Simulation summary

Crystal & Space group & Functional & Remark & Energy of mixing ΔE$_{mix}$ (reference states: Ga$_{2}$NP and Al$_{2}$NP, both in space group Cm) [meV per atom] \\
\hline
ordered Al$_{1.25}$Ga$_{0.75}$NP & P1, triclinic & rSCAN & doubtful: it includes the strain energy of another functional's geometry & 35.00 \\
ordered Al$_{1.75}$Ga$_{0.25}$NP & P1, triclinic & HSE06 hybrid DFT & - & 17.98 \\